Simulation summary

We ran PBEsol ΔSCF on r²SCAN+rVV10 geometries on a C atom (in C4H11HfN2; bonded to 3 H and N; one of 3 alike) of the adsorbed product of the step O-Hf(NMe2)3* → O-Hf(NMe2)(NMeCH2)* + HNMe2 (earlier: Hf(NMe2)4 binds at O-H and loses NMe2 as HNMe2) on hydroxylated (1̄11) face of monoclinic-phase HfO₂ bearing 2.3 terminal and 2.3 bridging OH groups per square nanometer (coverage 0.76 per nm²) (remark: not checked against measurements; the product may have lower forms) and found that its core-level C 1s binding-energy shift relative to C bonded to 3 H and N in gaseous Hf(NMe2)4, a mean over 8 such atoms is -0.39 eV.